r2SCAN+rVV10 run on hydroxylated monoclinic HfO2(-111), with 2.3 terminal OH and 2.3 bridging OH per nm², band of the skeletal bend at N bonded to two C, Hf and Si (mixed with the skeletal bend at Si bonded to two C, N and O; one mode per cell) at the reacting site after the step O-H* + SiMe2(NMe2)2 → O-SiMe2(NMe2)* + HNMe2, 1.3 nm² cell (remark: not checked against measurements; the product may have lower forms) finished: IR intensity per cell with the field normal to the surface = 0.0 km/mol
r²SCAN run on bcc W(110) with one adsorbed Si atom per cell, 114 Å² surface cell finished: mean W-Si bond length between added atoms and substrate = 2.61 angstrom
unimolecular rate theory on r2SCAN-D4//PBE0-D3(BJ) run on gaseous NiCp(NO), 10 Pa in N2 diluent (100 Pa) (remark: the same calculation in ωB97M-V missed its lab check on main-group rates; the program warned about an electronic state) finished: log10 of an upper bound on the total one-step unimolecular decomposition rate in s⁻¹ at 100 °C = -33.4, log10 of an upper bound on the total one-step unimolecular decomposition rate in s⁻¹ at 200 °C = -22.2, log10 of an upper bound on the total one-step unimolecular decomposition rate in s⁻¹ at 300 °C = -14.9, log10 of an upper bound on the total one-step unimolecular decomposition rate in s⁻¹ at 400 °C = -9.7, temperature where the upper bound to the summed rate of one-step unimolecular decomposition pathways equals 0.01 s⁻¹ = 640 °C
HSE06 on r2SCAN+rVV10 geometries run on polar o-phase (Pca21) ZrO2 (001) film with 6 layers of metal ions and vacuum on both sides, polar axis [001], adsorbates: Cl⁻ (positive face) and H⁺ (negative face), 1 each per 27 Å² (remark: not checked against measurements) finished: surface energy σ (mean of both faces, relative to the crystal and free HCl at 0 K) = 1.05 J m-2, excess energy over the bulk monoclinic (P21/c) polymorph and free HCl molecules at 0 K = 354.4 meV per cation, bulk energy of the parent phase with respect to monoclinic P21/c bulk = 62.7 meV per cation
HSE06 ΔSCF on r2SCAN geometries run on amorphous Ga2O3, O atom (neighbours Ga at 1.82 Å (which has 4 O), Ga at 1.87 Å (5 O), Ga at 1.94 Å (5 O); 3.14 Å from the defect) at an O vacancy (charge +2; the missing O was bonded to 3 Ga; nearest metals Ga at 1.8 Å, Ga at 2.2 Å, Ga at 2.4 Å, Ga at 2.4 Å and Ga at 3.2 Å) (remark: not checked against measurements; a learned potential made the glass; includes a lasting rearrangement of the glass; without the cell's charged background, about 0.2 eV higher per unit of positive charge) finished: O 1s core-level binding energy shift relative to the O average in the defect-free film = 0.34 eV
r2SCAN+rVV10 run on organosilicate glass (SiCOH) with CH2 as a quarter of its bridges (modelled as Si32C16O48H32), reaction Si-C + HF → Si-F + H-C of one molecule with one Si-C bond, at one 1.86 Å bond picked as typical, with the attacked Si bonded to 2 O and 2 C, and the leaving C to 2 H and 2 Si at angles of 108°, 110° and 118° to the bond (remark: this method missed its lab check on reaction energies; the glass is a bond-switching model) finished: reaction energy ΔE referenced to the isolated molecule and the bare glass, negative if favorable = -0.90 eV
HSE06 (relaxed in HSE06) + transition-state theory with r2SCAN prefactors run on oxygen vacancy in amorphous gallium–zinc oxide (Ga:Zn atomic ratio 1:5) (remark: a learned potential made the glass; not checked against measurements) finished: sample-to-sample standard deviation of the diffusion activation energy, charge +2, 100–400 °C = 0.18 eV
B2GP-PLYP-D3(BJ)//ωB97X-D3(BJ) run on gaseous YCl3(SMe2), name: trichloro(dimethyl sulfide)yttrium (remark: not checked against measurements) finished: vertical IP = 10.68 eV, adiabatic ionisation energy = 9.35 eV, adiabatic EA with the anion optimized to a complex of weakly interacting fragments = 1.32 eV
optB88-vdW//rev-vdW-DF2 run on the reaction NbF5(g) + 13/4 SiH2Cl2(g) → NbSi2(s) + 5/4 SiF4(g) + 13/2 HCl(g) (remark: this method missed its lab check, putting depositions too far uphill) finished: ΔEel for the reaction = 2.12 eV, free energy of reaction, ΔGr, at 200 °C and a partial pressure of 1 bar for each gas = 0.27 eV, free energy of reaction, ΔGr, at 300 °C and a partial pressure of 1 bar for each gas = -0.10 eV, free energy of reaction, ΔGr, at 400 °C and a partial pressure of 1 bar for each gas = -0.47 eV
ωB97M-V without VV10//ωB97X-D3(BJ) run on gaseous RuCl4, name: ruthenium tetrachloride (remark: a ground state's spin is unsure) finished: dipole moment = 0.00 D
transition-state theory on rev-vdW-DF2//r2SCAN+rVV10 run on bare Si(001)-2×1 surface with one Sn atom occupying the closest equivalent top-layer position that has no bond to the site, reaction Si2H6(g) → Si2H5* + H* (dissociative adsorption) at the two atoms of one dimer (bare Si and bare Si), 2.36 nm² supercell (remark: r2SCAN+rVV10 missed its lab check on barriers) finished: log10 of the rate coefficient in s⁻¹ for crossing the barrier out of the adsorbed state at 800 °C = 10.2, log10 of the rate coefficient in s⁻¹ for crossing the barrier out of the adsorbed state at 1000 °C = 10.4
PBEsol ΔSCF on r2SCAN+rVV10 geometries run on OH-terminated anatase TiO2(001) (4.7 terminal OH nm⁻²), O atom (in C2F3O2; bonded to C; accepting an H bond from O) of the adsorbed product of the step OH* + CF3COOH → O2CCF3* + H2O, adsorbed at a surface density of 0.78 × 10¹⁴ per cm² (remark: its lab check passed, but had no case like this; the real surface's full reconstruction is left out; the product may have lower forms) finished: O 1s core-level binding energy (CLBE, from the surface's pre-adsorption vacuum level, aligned to one measured peak) = 537.61 eV, O 1s relative binding energy (substrate line set to zero) = 1.93 eV
r2SCAN+rVV10 run on BPSG dielectric containing three boron and two phosphorus atoms per 14 silicon atoms (represented by Si28B6P4O75), reaction P-O + NH3 → P-NH2 + H-O of one molecule with one P-O bond, at one 1.58 Å bond picked for a low transition state and for a low product, with the attacked P bonded to 4 O, and the leaving O to 1 P and 1 Si at an angle of 122° to the bond (remark: this method missed its lab check on reaction energies; the glass is a bond-switching model; other bonds change too) finished: reaction free energy (25 °C, 1 bar of each gas) = -0.14 eV, reaction free energy (400 °C, 1 bar of each gas) = 0.46 eV, reaction free energy (900 °C, 1 bar of each gas) = 1.21 eV
r2SCAN+rVV10//rev-vdW-DF2 run on surface-bound SiFCH3 on silicon-terminated NiSi2(111) (remark: the same calculation in rev-vdW-DF2 missed its lab check) finished: energy of formation from CH4(g), SiH4(g), HF(g) and H2(g) = -1.22 eV
r²SCAN run on amorphous 1:3:2 indium-gallium-zinc oxide, O atom (bonded to 3 Ga; 2.51 Å from the defect) at an O vacancy holding two H (charge 0; as two H on metals; the missing O was bonded to 2 Ga and 1 Zn; nearest metals Ga at 1.7 Å, Zn at 2.0 Å, Ga at 2.0 Å, Ga at 3.1 Å and In at 3.4 Å) (remark: such values missed their lab check; a learned potential made the glass) finished: ¹⁷O C_Q = 3.71 MHz, electric-field-gradient (EFG) asymmetry η = 0.20
CCSD(T)//ωB97X-D3(BJ) run on gas-phase DEA reaction TaCl2Br2 + e⁻ → TaCl2Br⁻ + Br (remark: not checked against measurements) finished: thermodynamic threshold energy at 0 K = 2.21 eV
r²SCAN run on amorphous In2O3, O atom (bonded to 3 In; 3.75 Å from the defect) at interstitial H (charge -1; as H on metal; nearest metals In at 1.9 Å, In at 2.0 Å, In at 2.8 Å, In at 2.8 Å and In at 3.1 Å) (remark: not checked against measurements; a learned potential made the glass; usually not the lowest form at this charge; includes a lasting rearrangement of the glass; without the cell's charged background, about 0.2 eV higher per unit of positive charge; with the core hole its sign may differ) finished: O 1s XPS binding energy shift (initial-state approximation) referenced to the mean of all O sites in the defect-free film = -0.17 eV, ΔEB(O 1s, initial state) with respect to the same site in the defect-free cell = -0.11 eV
scalar-relativistic PBE0 run on an isolated pair of neutral Co and Cu atoms, lowest electronic state found, relative to the separate atoms (remark: not checked against measurements) finished: pair potential V(r) at r = 2 Å = -1.087 eV
transition-state theory on RPBE//r2SCAN+rVV10 run on amorphous SiO2 with 4.1 OH per nm², etch step (*O)3SiF + HF(g) → (*O)2SiF2 + *OH (HF breaking the Si-O back bond), at a site where one Si atom starts bonded to F at 1.59, O at 1.60, O at 1.63, O at 1.63 Å, 1.45 nm² cell (remark: r2SCAN+rVV10 missed its lab check on barriers; one patch of a glass that a learned potential made; one site of one small amorphous model; the reference surface relaxed to a lower form; the surface is metastable, as it has a lower form) finished: log10 of the rate in s⁻¹ at which a free site reacts over the barrier with the gas at 1 Torr, 25 °C = -11.6, log10 of the rate in s⁻¹ at which a free site reacts over the barrier with the gas at 1 Torr, 250 °C = -5.5, log10 of the rate in s⁻¹ at which a free site reacts over the barrier with the gas at 1 Torr, 600 °C = -2.2, log10 of the unimolecular rate constant in s⁻¹ at 25 °C, adsorbed state to transition state = -7.4, log10 of the unimolecular rate constant in s⁻¹ at 250 °C, adsorbed state to transition state = 1.0, log10 of the unimolecular rate constant in s⁻¹ at 600 °C, adsorbed state to transition state = 5.5
r2SCAN+rVV10 run on TiO2:Al (rutile, 2 Al_Ti + 1 V_O in 8 f.u.), lowest-energy arrangement considered, (110) film with in-plane lattice parameters fixed to those of MoO2, SG P1 (remark: not checked against measurements) finished: O contribution to the valence band maximum = 0.95, Ti contribution to the valence band maximum = 0.05, relative contribution of Ti orbitals to the CB edge = 0.86, relative contribution of O orbitals to the CB edge = 0.12
HISS run on self-trapped holes (peroxide, charge state +2) in amorphous In-Ga-O (In:Ga = 1:5), within a few Å of an O site at EV, initially d(O–Ga) = 1.81, 1.98 Å and d(O–In) = 2.07 Å, EF = EC, vs. defect-free film (remark: a learned potential made the glass; not checked against measurements, and a related check on crystals missed; one site in one model) finished: defect formation energy, q = +2 = 5.53 eV
PBE0-D3(BJ) run on gas-phase reaction RhCp(C4H6) → Rh(C4H6) + Cp, C4H6: butadiene finished: shortest Rh-C distance to the leaving ligand in the reactant = 2.192 angstrom, max. Rh-C bond length, leaving ligand in reactant = 2.263 angstrom, total Wiberg-Mayer bond index to the leaving ligand = 1.18, total Bader charge of the departing ligand in the reactant complex = -0.24 e, bond snapping energy (electronic, unrelaxed fragments) = 484 kJ/mol
RPBE + defect scattering theory run on titanium monosilicide (Pnma), missing titanium atom (remark: not checked against measurements; only the initial slope, as a whole at.% may add far less) finished: isotropic average of the dilute-limit defect resistivity per at.% = 109 μΩ cm per at.%
rev-vdW-DF2 run on Rh(cyclo[CCHCHCHCH]) adsorbed on Rh(211) (remark: this method missed its lab check) finished: energy of formation from Rh(s), CH4(g) and H2(g) = 4.49 eV
ωB97M-V//ωB97X-D3(BJ) run on gas-phase reaction Ru(EtCp)(dmpd) + Si(NH2)4 → Ru(NHSi(NH2)3)(EtCp) + Hdmpd, second reactant: a molecular model of an amino group; surface modeled: silicon nitride; Hdmpd: 2,4-dimethyl-1,3-pentadiene, dmpd: 2,4-dimethylpentadienyl (remark: not checked against measurements; the saddle lies below the separated products) finished: H(TS) − H(separated reactants) at 298 K on the singlet (S = 0) surface = 107.0 kJ/mol
r2SCAN+rVV10 run on Si2H6 on β-Si3N4(0001) with surface coverages of 6.0 NH2/nm² and 6.0 NH/nm², molecularly adsorbed at 0.67 per nm² finished: E_def(surface) = 0.03 eV, distortion energy of the adsorbate, E_dist,ads = 0.02 eV, interaction energy of adsorbate and substrate frozen in their adsorbed geometries = -0.39 eV, nonlocal correlation contribution to the adsorption energy (dispersion) = -0.27 eV
r²SCAN run on LiCaGe2 (Pnma), after r2SCAN structural relaxation, unit cell with b < a < c finished: a-axis ρ₀λ figure of merit in the constant-mean-free-path approximation = 37.4 ×10⁻¹⁶ Ω m², (ρ₀λ)_b, constant mean free path = 17.7 ×10⁻¹⁶ Ω m², (ρ₀λ)_c, constant mean free path = 50.1 ×10⁻¹⁶ Ω m², ρ·λ (constant-MFP model, with ρ taken as 3/Tr σ) = 29.1 ×10⁻¹⁶ Ω m²
RPBE run on α-cobalt, substitutional silicon impurity finished: on-site magnetic moment of the solute = -0.1 μB, ΔM_tot (defective minus pristine cell) = -3.1 μB
r2SCAN+rVV10 run on HNEtMe adsorbed on bare Ir(111), molecularly adsorbed at 0.98 per nm² finished: shortest bond from adsorbate N to surface Ir = 2.19 angstrom, largest C-N bond length change upon adsorption = 0.039 angstrom, largest C-H bond length change upon adsorption = -0.014 angstrom
transition-state theory on rev-vdW-DF2//r2SCAN+rVV10 (no better than guessing on published processes) run on clean (111) surface of copper in comparison with amorphous HfO2 bearing 6.7 OH per square nanometer, initial uptake of isopropoxodimethylaluminium with no inhibitor, 10 Pa precursor partial pressure (remark: this method missed its lab check on sticking probabilities; first steps on ideal surfaces, not a film's selectivity; one patch of a glass that a learned potential made; the limits are for a further step that takes 1 s or no time; this approach missed its lab check on selectivity; uptake on Cu(111) may be too high; uptake on HfO2 may be too high) finished: lower limit of log_10[R_uptake(Cu(111))/R_uptake(HfO2)] at 250 °C = -1.3, lower limit of log_10[R_uptake(Cu(111))/R_uptake(HfO2)] at 350 °C = -1.9, upper bound of log_10(r_Cu(111)/r_HfO2), r = uptake rate, at 250 °C = -0.1, upper bound of log_10(r_Cu(111)/r_HfO2), r = uptake rate, at 350 °C = -0.4
r2SCAN+rVV10 run on adsorbed Ir cluster of size n = 2 on Ta(110), most stable three-dimensional or standing geometry finished: min. d(Ir–Ir), intracluster = 2.34 angstrom, minimum distance to surface Ta atoms = 2.48 angstrom, net atomic charge summed over the cluster, Bader method = -1.38 e, cluster-projected net spin moment, Hirshfeld scheme = 1.7 μB, adhesion energy relative to the free cluster frozen in its supported geometry (positive = bound) = 7.47 eV
LC-ωPBE-D3(BJ)/SMD//B3LYP-D4 with no outer waters run on reaction of [RuOF3(OH)(H2O)] with HF in water to give [RuOF4(H2O)] and H2O (remark: not checked against measurements, and ωB97M-V/SMD's mean absolute error on binding constants is 8.1 log units) finished: log10 equilibrium constant (25 °C) = -3.9